First-principles data

[PBEsol (partly with r2SCAN force constants) + T-matrix and Boltzmann transport] 3C-SiC (F-43m), nickel atom occupying a silicon lattice site, charge state +2, free-carrier scattering neglected, defect concentration 1 × 10²⁰ cm⁻³ (remark: the same calculation in r2SCAN missed its lab check on dopants that give free carriers; the defect's scattering is probably a little low; may not be converged in the phonon mesh; from a small supercell, whose images affect the defect strongly): κL (300 K, boundary MFP 20 nm) = 28.5 W m⁻¹ K⁻¹, κL (300 K, boundary MFP 100 nm) = 61.2 W m⁻¹ K⁻¹, κL (300 K, boundary MFP 1000 nm) = 110 W m⁻¹ K⁻¹